Task: estimate the HSE06 result for a hafnium self-interstitial in monoclinic HfO₂ (P2₁/c) (charge +1, spin 1/2, about C1 symmetry, nucleus: O with 4 Hf at 2.12 to 2.23 Å, 4.66 Å from the atom with the most spin).
Answer: principal ¹⁷O hyperfine value (smallest in size) -3.61 MHz, principal ¹⁷O hyperfine value (middle in size) -4.16 MHz, principal ¹⁷O hyperfine value (largest in size) -9.64 MHz and core-polarization part of the isotropic ¹⁷O hyperfine coupling 0.96 MHz

Task: estimate the HSE06 result for a substitutional iron impurity at the silicon site in quartz (SiO₂) (P3₂21) (charge -1, spin 5/2, about C2 symmetry, nucleus: O with 1 Si at 1.58 Å and 1 Fe at 1.84 Å, 1.84 Å from the atom with the most spin, mean of 2 alike).
Answer: principal ¹⁷O hyperfine value (smallest in size) -12.8 MHz, principal ¹⁷O hyperfine value (middle in size) -14.7 MHz, principal ¹⁷O hyperfine value (largest in size) -19.4 MHz and core-polarization part of the isotropic ¹⁷O hyperfine coupling 4.12 MHz

Q: What does HSE06 give for Ge on Al's site next to a vacancy of O in α-Al2O3 (R-3c) (charge -2, spin 1/2, about C1 symmetry, nucleus: O with 3 Al at 1.77 to 1.85 Å, 2.41 Å from the atom with the most spin)?
A: The principal ¹⁷O hyperfine value (smallest in size) is -75.1 MHz, the principal ¹⁷O hyperfine value (middle in size) is -75.3 MHz, the principal ¹⁷O hyperfine value (largest in size) is -115 MHz and the core-polarization part of the isotropic ¹⁷O hyperfine coupling is 9.76 MHz.